Simulation summary

Calculations on the bond scission of adsorbed SiH2Br2 that gives SiH2Br* and Br* on molybdenum (321) with rev-vdW-DF2 (remark: this method missed its lab check; it probably has a faster way to split; the saddle is mainly another motion than the bond's breaking; further bonds break past the saddle) yield an activation energy from the adsorbed reactant of 0.00 eV and a transition-state energy referenced to the vapor-phase reactant of -1.01 eV.
With r2SCAN+rVV10//rev-vdW-DF2, we obtain for the reaction SiCl2I2* → SiClI2* + Cl* on Ni/Si-terminated NiSi(010) (axes b < a < c) (remark: the same calculation in rev-vdW-DF2 missed its lab check; the path may rise further; only an estimate, as no saddle converged) an activation energy from the adsorbed reactant of 0.20 eV and a transition-state energy referenced to the vapor-phase reactant of -0.71 eV.
Calculations on the reaction N2H4* → NH2NH* + H* on Ru(10-15) precovered with 8.9 O per nm² (1.35 nm² cell) with optB88-vdW//rev-vdW-DF2 (remark: the same calculation in rev-vdW-DF2 missed its lab check on clean surfaces' barriers; the layer rearranges into a higher form than its reference, and a lower one may exist; the search may have missed a lower arrangement of the layer) yield an activation energy from the adsorbed reactant of 1.43 eV, a reverse barrier height, Eb,rev, from products at infinite separation on the surface of 0.74 eV and a change in transition-state energy from the clean surface, with both energies relative to the gas of 0.48 eV.
Calculations on CHCHO(ads) → HCO(ads) + CH(ads) on Rh(100) with rev-vdW-DF2 (remark: this method missed its lab check) yield an activation energy from the adsorbed reactant of 1.14 eV.
Calculations on the reaction Ir(C2H4)2(acac)* → Ir(C2H4)(acac)* + C2H4* on Ir(211) precovered with 4.4 Al per nm² (1.82 nm² cell, acac: acetylacetonate) with r2SCAN+rVV10//rev-vdW-DF2 (remark: the same calculation in rev-vdW-DF2 missed its lab check on clean surfaces' barriers; an adsorbed state may be short-lived; DFT didn't follow the whole path) yield an activation energy from the adsorbed reactant of 0.70 eV.
Calculations on the reaction CH3N* → CH2N* + H* on Al/Ru-terminated RuAl(110) with RPBE//rev-vdW-DF2 yield an activation energy from the adsorbed reactant of 0.42 eV.
Calculations on the reaction Cu(cyclo[CH2CH2CHCHCH2CHCHCH])* → Cu* + cyclo[CH2CH2CHCHCH2CHCHCH]* on Al/Cu-terminated η2-CuAl(001) (axes b < c < a) with optB88-vdW//rev-vdW-DF2 (remark: the same calculation in rev-vdW-DF2 missed its lab check; the saddle has no imaginary mode on a rigid slab) yield an activation energy from the adsorbed reactant of 0.16 eV.